DFT results

r2SCAN meta-GGA run on fluorite-type LuH2 (Fm-3m), Ta substituting for Lu, 1 in 8 finished: ΔE_sub = 2.1 eV
r2SCAN+rVV10 run on InI (indium iodide) (Cmcm), tellurium substitutional on iodine (TeI), 1 in 12 (remark: doubtful: it includes the strain energy of another functional's geometry) finished: ΔE_sub = 1.3 eV
DFT (PBE) run on Zr₂CSn MAX phase, boron substitutional on carbon (BC), 1 in 8 (remark: doubtful) finished: ΔE_sub = 0.7 eV
DFT (PBE) run on Ge1 Si1 (Pmma), bismuth substitutional on germanium (BiGe) (next to 2 Ge and 2 Si), 1 in 16 finished: ΔE_sub = 1.4 eV
DFT (PBE) run on MgHgS₂ (magnesium mercury sulfide) (P4̄m2), zinc substitutional on mercury (ZnHg), 1 in 8 finished: ΔE_sub = -1.3 eV
SCAN run on C6 Si5 Sn1 (P3m1), antimony substitutional on tin (SbSn), 1 in 4 (remark: doubtful: it includes the strain energy of another functional's geometry) finished: ΔE_sub = 1.6 eV
MACE-MPA-0 (machine-learned potential) run on Ge1 Se4 Sn1 (P3̄m1), aluminum substitutional on tin (AlSn), 1 in 4 (remark: doubtful: it includes the strain energy of another functional's geometry) finished: ΔE_sub = -0.6 eV
r2SCAN meta-GGA run on Al4 As3 Sb1 (Pmm2), selenium substitutional on antimony (SeSb), 1 in 4 finished: ΔE_sub = -0.2 eV
SevenNet-0 (machine-learned potential) run on Hf₂ZrTiN₄ (hafnium zirconium titanium nitride) (I4/mmm), oxygen substitutional on nitrogen (ON) (next to 2 Hf, 2 Ti and 2 Zr), 1 in 16 finished: ΔE_sub = -1.2 eV
PET-OMat-S (machine-learned potential) run on Ru-Cu-Al compound RuCuAl₄ (I422), silicon substitutional on aluminum (SiAl), 1 in 16 finished: ΔE_sub = 0.3 eV
DFT (PBEsol) run on As4 B1 Ga2 In1 (Pm), tin substitutional on gallium (SnGa) (site 1 of 2), 1 in 8 finished: ΔE_sub = 0.8 eV
MACE-MPA-0 (machine-learned potential) run on MgZnTe₂ (magnesium zinc telluride) (P4̄m2), cadmium substitutional on zinc (CdZn), 1 in 8 finished: ΔE_sub = 0.0 eV